Simulation summary

- KZn2Sb2(001) slab (No. 139): r²SCAN surface energy γ 0.26 J/m^2
- TiV<sub>2</sub>B<sub>4</sub> (Immm): phonons alone in r2SCAN, at 300 K electron MFP at 300 K from r²SCAN 22.2 nm
- Nb<sub>3</sub>WTe<sub>6</sub>Se<sub>2</sub> (Imm2): r²SCAN transport spin polarization (negative if minority spins dominate) 0.00 %, min. plasma freq. over all directions 0.57 eV, max. eigenvalue of the ω<sub>p</sub> tensor 3.04 eV, ρ<sub>0λ</sub> 28.1 10⁻¹⁶ Ω m², ρ<sub>0λ</sub> along the optimal transport axis 15.0 10⁻¹⁶ Ω m², ρλ figure of merit along the least favorable axis 340.0 10⁻¹⁶ Ω m²
- TiTa5C3N (P1): r²SCAN formation energy from the elements -0.81 eV per atom